DFT results

r2SCAN+rVV10 run on TaC(100) on a Mo3Te4(10-11) substrate finished: W_sep = 1.03 J m-2, minimum distance across the interface d_min = 2.74 Å, V_CPD = -1.44 eV